Computed values

Hf5O2N5 in C2/m by r2SCAN → resistivity ρ at 300 K 50 μΩ-cm
alpha-WB in I41/amd by r2SCAN → resistivity ρ at 300 K 15 μΩ-cm [experimental value: WB (β, Cmcm): resistivity 86 μΩ cm]
ThRu3C in Pm-3m by r2SCAN → resistivity ρ at 300 K 12 μΩ-cm
Cu4Se5S in Pmmn by r2SCAN → resistivity ρ at 300 K 87 μΩ-cm
La3Mg7Tl4 in Immm by r2SCAN → resistivity ρ at 300 K 60 μΩ-cm
Sc3As2Se in Immm by r2SCAN → resistivity ρ at 300 K 17 μΩ-cm
NiIrSi in F-43m by PBEsol → resistivity ρ at 300 K 4 μΩ-cm
beta-Ta2N by r2SCAN → resistivity ρ at 300 K 30 μΩ-cm [experimental value: Ta2N (hexagonal): resistivity 263 μΩ cm]
NaBa3O2 in P21/m by r2SCAN (remark: relaxed again into space group Cmcm) → resistivity ρ at 300 K 80 μΩ-cm
Sr4PdCu3 in Pmm2 by r2SCAN → resistivity ρ at 300 K 17 μΩ-cm
Ir2AuBe3 in P4/mmm by r2SCAN → resistivity ρ at 300 K 5 μΩ-cm
MgAg3Sn in Cmcm by r2SCAN → resistivity ρ at 300 K 12 μΩ-cm